Calculated properties

anatase TiO2 (I41/amd, No. 141), Ge_Ti center, most stable geometry for each charge state by HSE06 (remark: not checked against measurements) => (+/0) defect level above the top of the valence band 0.61 eV, pressure coefficient of the (+1/0) transition level relative to the valence band maximum -12 meV/GPa, pressure dependence of the (+1/0) level depth below EC, d(EC − ET)/dP 11 meV/GPa
single Au atom on suspended graphene with one C vacancy and N substituted at all 3 rim sites by HSE06+rVV10 on r2SCAN+rVV10 geometries (remark: the same calculation in r2SCAN+rVV10 missed its lab check) => binding strength at the deepest site, measured from the isolated atom (positive if bound) 1.56 eV, transition-state energy for penetration relative to the free atom 2.48 eV, relative energy of the deepest site (zero: adatom on pristine sheet) -1.26 eV, energy relative to an adatom on the pristine sheet at the transition state for passing through 2.79 eV